optB88-vdW//rev-vdW-DF2 run on pentamolybdenum trisilicide (Mo5Si3) (I4/mcm), (100) face, outer planes as cut: Mo2/Mo2/Si2/Mo2 at depths of 0.0/0.5/1.0/1.9 Å, axes: 9.7 × 9.7 × 4.9 Å (remark: not checked against measurements) finished: surface energy γ (at mid-range chemical potentials) = 3.15 J m-2
transition-state theory on rev-vdW-DF2//r2SCAN+rVV10 run on amorphous SiO2 with 4.1 OH per nm², reaction [C2H3O2]* + RuCp2 → C5H5* + [C2H3O2]Ru(C5H5) (RuCp2 = bis(cyclopentadienyl)ruthenium) at a full inhibitor layer of acetic acid (bound by AcOH + OH* → C2H3O2* + H2O; 3.4 per nm²), less one molecule per cell,, 1.45 nm² cell, gas at 10 Pa (remark: not checked against measurements; from a constrained structure, not a true saddle; one patch of a glass that a learned potential made; the slab has a lower form; with estimated vibrations) finished: log10 of the first-order rate constant for reaction of the adsorbed species, in s⁻¹, at 250 °C = -15.5